DFT results

- Sc in place of Al paired with O in place of N at the 180° domain wall on (21-30) in wurtzite AlN, an IDB* with a kink every 2½ cells, whose step moves those kinks, charge +1, defect at (0.333, 0.667, 0) and (0.333, 0.667, -0.5) of the non-polar parent's cell, one defect per 82 Å² of wall: r2SCAN+rVV10 d_min(O) in the preferred domain 1.92 angstrom, net Bader charge of O in the lower-energy domain -1.72 e